DFT results

We ran HSE06 ΔSCF on a Si atom (bonded to 1 H at 1.48 Å and 3 N at 1.75 to 1.81 Å; 1.0 Å into the amorphous Si3N4 from the interface at the N face (000-1) of Al0.25Ga0.75N) in a stack of slab of Al0.25Ga0.75N with Si3N4-covered polar faces (remark: atoms' shifts narrowly missed their lab check; one small model of the interface; the frozen core made Si's shifts 12% too large in test molecules) and found that its ΔEB(Si 2p) referenced to the average line position inside the a-Si3N4 layer is -0.14 eV. We ran r2SCAN ΔSCF on the mean line of the regular C atoms inside the electrode in a stack of a-HfO2 between two Ti3AlC(001) contacts (remark: one small model of the interface) and found that its binding energy of the carbon 1s core level from the Fermi energy, calibrated using one experimental line is 282.10 eV. We ran rev-vdW-DF2 on splitting of chemisorbed Si2H6 into adsorbed SiH3SiH2 and a hydrogen adatom on Si-terminated TaSi2(10-12) (remark: not checked against measurements; an adsorbate has partly split) and found that its reaction energy E_rxn, non-interacting separate adsorbates is -0.46 eV. We ran optB88-vdW//rev-vdW-DF2 on P2/NiAl(110) with mixed Al/Ni termination (remark: the same calculation in rev-vdW-DF2 missed its lab check; some starts fell apart, so it may be short-lived) and found that its formation energy referenced to gas-phase PH3 and H2 is -1.47 eV. When a vacant silicon site in hafnon (hafnium silicate) (most stable configuration of each charge state) is calculated with HSEsol (remark: a doubtful state; not checked against measurements), the minimum principal component of the elastic dipole tensor, charge state -4, Fermi level at the valence band maximum (positive for expansion) is 5.4 eV, the middle principal elastic dipole moment at charge -4, Fermi level at VBM (sign convention: positive expands the crystal) is 6.4 eV and the largest principal value of the elastic dipole tensor in charge state -4 with the Fermi level at the VBM (positive for lattice expansion) is 20.2 eV. We ran PBEsol on the rutile modification of TiO2 ((001)-oriented film, in-plane lattice constants fixed to those of SnO2, space group I-4) (remark: not checked against measurements) and found that its theoretical energy band gap is 2.13 eV. We ran B2GP-PLYP-D3(BJ)//ωB97X-D3(BJ) on the gas-phase ion-pair formation e⁻ + GeMe(SiH3) → GeMe⁺ + SiH3⁻ + e⁻ (remark: not checked against measurements) and found that its thermochemical reaction threshold ΔE(0 K) is 8.10 eV. When one impact of a neutral 6.8 eV Xe atom on clean Pt(111) surface (incident at 30° from the normal, on a line that passes 0.61 Å from Pt at the top and 0.42 Å from Pt 2.3 Å below the top, slab at 0 K, depths below the host's highest atom, negative above it) is calculated with r2SCAN molecular dynamics (remark: one trajectory, not a mean), the projectile's kinetic energy 1.3 fs into the simulation is 6.86 eV, the projectile's kinetic energy 24 fs into the simulation is 6.91 eV, the projectile's kinetic energy 44.4 fs into the simulation is 6.89 eV, the projectile's kinetic energy 65 fs into the simulation is 6.55 eV, the projectile's kinetic energy 86.6 fs into the simulation is 5.29 eV and the projectile's kinetic energy 113.2 fs into the simulation is 1.34 eV.